Computed values

| Formula | Case | Functional | Remark | Average carrier speed at the Fermi level [×10⁵ m/s] |
|---|---|---|---|---|
| rock salt YSb | relaxed using the r2SCAN functional | LAK | without dispersion, so weakly bound layers or chains may lie too far apart | 7.17 |
| CsCl-type ScPd | relaxed using the r2SCAN functional | HSE | - | 8.75 |